compound	case	method	remark	result
Ga dangling bond (backed by three N) with added Cl near the interface of Al2O3 on Al0.25Ga0.75N(0001)	0.8 Å into the Al0.25Ga0.75N from its (0001) gallium-face interface with Al2O3 (interface 1)	TASK	one site in one model; one charge is only metastable; a lower structure may be missing; the passivant also bonds to other atoms; the same calculation in HSE06 missed its lab check	E(+2/+1) − EV, with EV of Al0.25Ga0.75N -0.62 eV; E(+2/0) − EV, with EV of Al0.25Ga0.75N -0.57 eV
H_i near the Si3N4/Al0.25Ga0.75N interfaces (polar faces of Al0.25Ga0.75N)	3.6 Å into the Al0.25Ga0.75N from interface 1, the metal face, (0001), of Al0.25Ga0.75N against Si3N4, bonded to 1 N at charge +1, bonded to 1 Al + 2 Ga at charge -1	DFT-HSE06	one site in one model; its depth differs with its charge; this method missed its lab check	E(+1/-1) − EV, with EV of Al0.25Ga0.75N 2.95 eV; (+1/-1) charge transition level below the CBM of Al0.25Ga0.75N 0.77 eV; trap energy ET − EV for the +1/-1 transition, with respect to the a-Si3N4 valence band 2.16 eV; depth of the (+1/-1) defect level below the conduction band edge of amorphous Si3N4 2.29 eV